Calculated properties

Compound	System	Functional	Result
homogeneous gas-phase protolytic reaction between Ga(C2H5)3 and HBr producing Ga(C2H5)2Br and C2H6	-	ωB97M-V//ωB97X-D3(BJ)	Eckart tunnelling correction κ for the highest-energy TS at 100 °C 1.3; Eckart tunnelling correction κ for the highest-energy TS at 200 °C 1.2; Eckart tunnelling correction κ for the highest-energy TS at 300 °C 1.1; Eckart tunnelling correction κ for the highest-energy TS at 400 °C 1.1
gas-phase formation of Sn(C2H5)(CH3)3 and Zn(C2H5)(CH3) from Sn(CH3)4 and Zn(C2H5)2 via ligand exchange	-	ωB97M-V//ωB97X-D3(BJ)	Eckart tunnelling correction κ for the highest-energy TS at 100 °C 1; Eckart tunnelling correction κ for the highest-energy TS at 200 °C 1; Eckart tunnelling correction κ for the highest-energy TS at 300 °C 1; Eckart tunnelling correction κ for the highest-energy TS at 400 °C 1
the gas-phase protolysis RuF5 + CH3CH2OH → Ru(CH3CH2O)F4 + HF	-	ωB97M-V//ωB97X-D3(BJ)	Eckart tunnelling correction κ for the highest-energy TS at 100 °C 1; Eckart tunnelling correction κ for the highest-energy TS at 200 °C 1; Eckart tunnelling correction κ for the highest-energy TS at 300 °C 1; Eckart tunnelling correction κ for the highest-energy TS at 400 °C 1
gas-phase formation of WBr4Cl and SiH2BrCl from WBr5 and SiH2Cl2 via ligand exchange	-	ωB97M-V//ωB97X-D3(BJ)	Eckart tunnelling correction κ for the highest-energy TS at 100 °C 1; Eckart tunnelling correction κ for the highest-energy TS at 200 °C 1; Eckart tunnelling correction κ for the highest-energy TS at 300 °C 1; Eckart tunnelling correction κ for the highest-energy TS at 400 °C 1
gas-phase formation of SiH(CH3)3 and Al(CH3)2Cl from SiHCl(CH3)2 and Al(CH3)3 via ligand exchange	-	ωB97M-V//ωB97X-D3(BJ)	Eckart tunnelling correction κ for the highest-energy TS at 100 °C 1.1; Eckart tunnelling correction κ for the highest-energy TS at 200 °C 1; Eckart tunnelling correction κ for the highest-energy TS at 300 °C 1; Eckart tunnelling correction κ for the highest-energy TS at 400 °C 1
gas-phase ligand exchange Rh(hfac)(CO)2 + Zn(C2H5)2 → Rh(C2H5)(CO)2 + Zn(C2H5)(hfac)	hfac: hexafluoroacetylacetonate	ωB97M-V//ωB97X-D3(BJ)	Eckart tunnelling correction κ for the highest-energy TS at 100 °C 1; Eckart tunnelling correction κ for the highest-energy TS at 200 °C 1; Eckart tunnelling correction κ for the highest-energy TS at 300 °C 1; Eckart tunnelling correction κ for the highest-energy TS at 400 °C 1
the gas-phase protolysis IrF6 + CH3SH → Ir(CH3S)F5 + HF	-	ωB97M-V//ωB97X-D3(BJ)	Eckart tunneling correction at the highest TS on the quartet (S = 3/2) path, 100 °C 1; Eckart tunneling correction at the highest TS on the quartet (S = 3/2) path, 200 °C 1; Eckart tunneling correction at the highest TS on the quartet (S = 3/2) path, 300 °C 1; Eckart tunneling correction at the highest TS on the quartet (S = 3/2) path, 400 °C 1
gas-phase formation of TiBr3Cl and TiBrCl3 from TiBr4 and TiCl4 via ligand exchange	-	ωB97M-V//ωB97X-D3(BJ)	Eckart tunnelling correction κ for the highest-energy TS at 100 °C 1; Eckart tunnelling correction κ for the highest-energy TS at 200 °C 1; Eckart tunnelling correction κ for the highest-energy TS at 300 °C 1; Eckart tunnelling correction κ for the highest-energy TS at 400 °C 1
gas-phase protolysis Cu(iPr-amd) + (CH3)2NNH2 → Cu(CH3N(CH3)NH) + HiPr-amd	HiPr-amd: N,N'-diisopropylacetamidine, iPr-amd: N,N'-diisopropylacetamidinate	ωB97M-V//ωB97X-D3(BJ)	Eckart tunnelling correction κ for the highest-energy TS at 100 °C 1; Eckart tunnelling correction κ for the highest-energy TS at 200 °C 1; Eckart tunnelling correction κ for the highest-energy TS at 300 °C 1; Eckart tunnelling correction κ for the highest-energy TS at 400 °C 1
the gas-phase reaction Ru(cyclo[CHCHCHCHN])(EtCp) + Si(NH2)4 → Ru(cyclo[CHCHCHCHN])(NH2) + Si(NH2)3(cyclo[C(CH2CH3)CHCHCHCH])	second reactant: a molecular model of an amino group; surface modeled: silicon nitride	ωB97M-V//ωB97X-D3(BJ)	Eckart tunnelling correction κ for the highest-energy TS at 100 °C 1; Eckart tunnelling correction κ for the highest-energy TS at 200 °C 1; Eckart tunnelling correction κ for the highest-energy TS at 300 °C 1; Eckart tunnelling correction κ for the highest-energy TS at 400 °C 1
gas-phase oxidative addition NbCp(CO)3 + CH3OH → NbH(CH3O)Cp(CO)3	-	ωB97M-V//ωB97X-D3(BJ)	Eckart tunnelling correction κ for the highest-energy TS at 100 °C 3.4; Eckart tunnelling correction κ for the highest-energy TS at 200 °C 2.1; Eckart tunnelling correction κ for the highest-energy TS at 300 °C 1.6; Eckart tunnelling correction κ for the highest-energy TS at 400 °C 1.4
the gas-phase protolysis InH(CH3)2 + H2 → InH2(CH3) + CH4	-	ωB97M-V//ωB97X-D3(BJ)	Eckart tunnelling correction κ for the highest-energy TS at 100 °C 9.8; Eckart tunnelling correction κ for the highest-energy TS at 200 °C 3.2; Eckart tunnelling correction κ for the highest-energy TS at 300 °C 2.1; Eckart tunnelling correction κ for the highest-energy TS at 400 °C 1.7
gas-phase formation of SiH(CH2CH3)3 and Zn(C2H5)Cl from SiHCl(CH2CH3)2 and Zn(C2H5)2 via ligand exchange	-	ωB97M-V//ωB97X-D3(BJ)	Eckart tunnelling correction κ for the highest-energy TS at 100 °C 1; Eckart tunnelling correction κ for the highest-energy TS at 200 °C 1; Eckart tunnelling correction κ for the highest-energy TS at 300 °C 1; Eckart tunnelling correction κ for the highest-energy TS at 400 °C 1
the gas-phase protolysis V(N(CH3)2)4 + HCOOH → V(N(CH3)2)3(HCOO) + HN(CH3)2	-	ωB97M-V//ωB97X-D3(BJ)	Eckart tunnelling correction κ for the highest-energy TS at 100 °C 1; Eckart tunnelling correction κ for the highest-energy TS at 200 °C 1; Eckart tunnelling correction κ for the highest-energy TS at 300 °C 1; Eckart tunnelling correction κ for the highest-energy TS at 400 °C 1
gas-phase protolysis Ta((CH3)3CN)(N(CH3)2)3 + N2H4 → Ta((CH3)3CN)(N(CH3)2)2(NH2NH) + HN(CH3)2	-	ωB97M-V//ωB97X-D3(BJ)	Eckart tunnelling correction κ for the highest-energy TS at 100 °C 1.8; Eckart tunnelling correction κ for the highest-energy TS at 200 °C 1.5; Eckart tunnelling correction κ for the highest-energy TS at 300 °C 1.3; Eckart tunnelling correction κ for the highest-energy TS at 400 °C 1.2
homogeneous gas-phase protolytic reaction between InH2F and H2 producing InH3 and HF	-	ωB97M-V//ωB97X-D3(BJ)	Eckart tunnelling correction κ for the highest-energy TS at 100 °C 1.9; Eckart tunnelling correction κ for the highest-energy TS at 200 °C 1.5; Eckart tunnelling correction κ for the highest-energy TS at 300 °C 1.3; Eckart tunnelling correction κ for the highest-energy TS at 400 °C 1.2
ligand-exchange reaction Mo(C3H5)(C5H5)(CO)2 + Al(CH3)2Cl → MoCl(C5H5)(CO)2 + Al(CH2CHCH2)(CH3)2 in the gas phase	-	ωB97M-V//ωB97X-D3(BJ)	Eckart tunnelling correction κ for the highest-energy TS at 100 °C 1; Eckart tunnelling correction κ for the highest-energy TS at 200 °C 1; Eckart tunnelling correction κ for the highest-energy TS at 300 °C 1; Eckart tunnelling correction κ for the highest-energy TS at 400 °C 1
homogeneous gas-phase protolytic reaction between Ta(CH3)3Cl2 and CH3CH2OH producing Ta(CH3CH2O)(CH3)2Cl2 and CH4	-	ωB97M-V//ωB97X-D3(BJ)	Eckart tunnelling correction κ for the highest-energy TS at 100 °C 2.8; Eckart tunnelling correction κ for the highest-energy TS at 200 °C 1.9; Eckart tunnelling correction κ for the highest-energy TS at 300 °C 1.5; Eckart tunnelling correction κ for the highest-energy TS at 400 °C 1.4
gas-phase formation of Ti(CH3)2I2 and Al(CH3)2I from Ti(CH3)I3 and Al(CH3)3 via ligand exchange	-	ωB97M-V//ωB97X-D3(BJ)	Eckart tunnelling correction κ for the highest-energy TS at 100 °C 1; Eckart tunnelling correction κ for the highest-energy TS at 200 °C 1; Eckart tunnelling correction κ for the highest-energy TS at 300 °C 1; Eckart tunnelling correction κ for the highest-energy TS at 400 °C 1
gas-phase formation of TiH4 and SiH3F from TiH3F and SiH4 via ligand exchange	-	ωB97M-V//ωB97X-D3(BJ)	Eckart tunnelling correction κ for the highest-energy TS at 100 °C 1; Eckart tunnelling correction κ for the highest-energy TS at 200 °C 1; Eckart tunnelling correction κ for the highest-energy TS at 300 °C 1; Eckart tunnelling correction κ for the highest-energy TS at 400 °C 1
gas-phase reaction SiH2(CH3)2 + SiH4 ⟶ 2 SiH3CH3	-	ωB97M-V//ωB97X-D3(BJ)	Eckart tunnelling correction κ for the highest-energy TS at 100 °C 1.2; Eckart tunnelling correction κ for the highest-energy TS at 200 °C 1.1; Eckart tunnelling correction κ for the highest-energy TS at 300 °C 1.1; Eckart tunnelling correction κ for the highest-energy TS at 400 °C 1.1
gas-phase abstraction Ru(cymene)(chd) + OH → Ru(cyclo[CH2CHCHCHCHCH])(cymene) + H2O	chd: 1,3-cyclohexadiene, cymene: p-cymene	ωB97M-V//ωB97X-D3(BJ)	Eckart tunnelling correction κ for the highest-energy TS at 100 °C 1; Eckart tunnelling correction κ for the highest-energy TS at 200 °C 1; Eckart tunnelling correction κ for the highest-energy TS at 300 °C 1; Eckart tunnelling correction κ for the highest-energy TS at 400 °C 1
gas-phase formation of WH3(CH3)3 and SiH3CH3 from WH2(CH3)4 and SiH4 via ligand exchange	-	ωB97M-V//ωB97X-D3(BJ)	Eckart tunnelling correction κ for the highest-energy TS at 100 °C 1; Eckart tunnelling correction κ for the highest-energy TS at 200 °C 1; Eckart tunnelling correction κ for the highest-energy TS at 300 °C 1; Eckart tunnelling correction κ for the highest-energy TS at 400 °C 1
the gas-phase protolysis SnCl3F + HF → SnCl2F2 + HCl	-	ωB97M-V//ωB97X-D3(BJ)	Eckart tunnelling correction κ for the highest-energy TS at 100 °C 1.2; Eckart tunnelling correction κ for the highest-energy TS at 200 °C 1.1; Eckart tunnelling correction κ for the highest-energy TS at 300 °C 1.1; Eckart tunnelling correction κ for the highest-energy TS at 400 °C 1.1